α-cristobalite SiO2(101) with 4.9 single silanols per nm², band of the Hf-N stretch of N bonded to two C and Hf (mixed with the skeletal bend at N bonded to two C and Hf; the lower in wavenumber of 2 such; one mode per cell) at the reacting site after the step O-H* + HfCp(NMe2)3 → O-Hf(C5H5)(NMe2)2* + HNMe2, 1.6 nm² cell by rev-vdW-DF2 (remark: the product may have lower forms) => mean length of the stretching bonds 2.122 Å